Calculations on the gas-phase dissociative ionization e⁻ + ScH(tBu)2 → Sc(tBu)2⁺ (rearranged) + H + 2 e⁻ with r2SCAN-D4//ωB97X-D3(BJ) (remark: not checked against measurements) yield an E<sub>th</sub> (thermochemical, 0 K) of 7.89 eV.
Calculations on the recoil ejection of MoCl2 from the surface of ML MoS<sub>2</sub>:Cl (Cl in place of S, 2.9 per nm²) (kick along the outward normal to the group MoCl2 as a whole with ligands that it shared with its neighbours, which has 4 Mo-S and 4 Cl-Mo bonds to the surface and whose Mo lies 1.90 Å below the highest atom, 1.40 nm² cell at 0 K) with r2SCAN+rVV10 on r2SCAN geometries (remark: not checked against measurements) yield a neutral MoCl<sub>2</sub> removal energy at frozen geometry of 10.52 eV.
With LDA on r2SCAN+rVV10 geometries, we obtain for an unsupported (101) thin film of polar orthorhombic HfO<sub>2</sub> (space group Pmn21) with a thickness of 6 metal-atom layers (indexed on a 3.4 × 5.1 × 3.8 Å cell, with 1 H2O taken up on each face per 26 Å² cell, faces named by its polarization as cut) (remark: the same calculation in r2SCAN+rVV10 missed its lab check; the film left that phase as it relaxed, and what it became depends on the search; rough, as the bare film leaves this phase) an integral adsorption energy per H<sub>2</sub>O, starting from the uncovered film (negative for exothermic uptake) of -2.072 eV.
Calculations on an O dangling bond attached through one Ge back-bond near the GeO<sub>2</sub>/Ge(110) interface (1.6 Å into the amorphous GeO2 from interface 1) with TASK (remark: one site in one model; shallow levels aren't counted; the defect moves or rebonds away from this site; a nearby site is lower; a lower state of another sort isn't counted; its rebonding leaves an atom further out short of a bond) yield an equilibrium trap charge state with E<sub>F</sub> at E<sub>v</sub> of Ge of 0.00 e and a stable charge q with the Fermi energy at the bottom of the Ge conduction band of -1 e.
Calculations on one He atom on free-standing graphene with a divacancy rebuilt as three pentagons and three heptagons (at the transition state for passing through) with r2SCAN+rVV10 yield a highest harmonic wavenumber of the guest with the sheet frozen of 1554 cm⁻¹, a wavenumber of the guest's 2nd highest vibration in the harmonic approximation (sheet immobilised) of 1216 cm⁻¹ and an imaginary wavenumber along the reaction path (frozen sheet) of 725 cm⁻¹.
Calculations on Ca on Al's site next to Ga on Al's site in α-Al2O3 (R-3c) (charge 0, spin 1/2, about C1 symmetry, nucleus: Ga with 5 O at 1.84 to 2.10 Å, part of the defect, 2.3 Å from the atom with the most spin) with DD-PBE0 on HSE06 geometries yield a ⁶⁹Ga quadrupolar coupling constant C<sub>Q</sub> of 23.3 MHz and a Voronoi atomic spin population ρ of -0.009 electrons.
Calculations on H<sub>i</sub>–Y<sub>Zr</sub> in zircon (ZrSiO<sub>4</sub>) (charge -1, spin 1/2, about C1 symmetry, nucleus: O with 1 Si at 1.61 Å and 2 Zr at 2.18 to 2.20 Å, 2.2 Å from the atom with the most spin) with HSE06 (remark: this charge is never the stable one; the sign means little, as η is near 1) yield a ¹⁷O nuclear quadrupole coupling e²Qq/h of -2.72 MHz and an electric field gradient asymmetry parameter of 0.91.
Calculations on the gas-phase DEA pathway of Ni(C<sub>2</sub>H<sub>4</sub>)(CO)<sub>2</sub> with Ni(CO)<sub>2</sub>⁻ as the ionic fragment and C<sub>2</sub>H<sub>4</sub> as the neutral fragment with CCSD(T)//ωB97X-D3(BJ) (remark: not checked against measurements; some of this molecule's thresholds have a large triples correction; spin-contaminated) yield an E<sub>th</sub> (thermochemical, 0 K) of 1.11 eV.
Calculations on an unsupported (001) nanosheet comprising 3 cationic layers of orthorhombic Pca21-ZrO<sub>2</sub> (polar axis c, bare) with r2SCAN+rVV10 (remark: not checked against measurements; it may have no barrier to the lower form; only metastable) yield an interlayer spacing between cation layers 1 and 2 (numbered from the positively polarized surface) of 2.455 Å and an interlayer spacing between cation layers 2 and 3 (numbered from the positively polarized surface) of 2.526 Å.
Calculations on a single Mg interstitial in H-free a-SiOC containing 9% C (charge 0, mean over cells) with r2SCAN (remark: the glass is a bond-switching model; charge or spin leaves the guest in some cells) yield a Bader atomic charge of Mg at the TS of the hop of 1.35 e, a M<sub>tot</sub> (migration transition state) of 0.0 Bohr magnetons, a nearest-neighbour distance of Mg at the migration saddle point of 2.29 Å and a glass strain energy at the top of the migration barrier of 5.19 eV.
With ωB97X-D3(BJ), we obtain for the gas-phase protolysis Al(CH3CH(CH3)O)(CH3)2 + CH3C(O)OH → Al(CH3C(O)O)(CH3)2 + CH3CH(CH3)OH a length of the new aluminum–oxygen bond in the first reaction product of 1.92 Å, a Mayer bond index for the Al-O bond formed in the first product of 1.21, a Hirshfeld atomic charge of aluminum in product 1 of 0.55 e, a H-O bond length in the second product (bond formed by the reaction) of 0.96 Å and a MBO(H–O) for the new bond in the second product of 0.98.
Calculations on the band of the bend of NH bonded to three Al (the lower in wavenumber of 2 such; one mode per cell) at the reacting site before the step O-H* + HfCl4 → O-HfCl3* + HCl on AlN(10-10), with one OH on each top Al and one H on each top N (0.9 nm² cell) with PBEsol (remark: not checked against measurements; rough, from few k-points) yield a total in-plane IR intensity per cell (both components added) of 300 km/mol.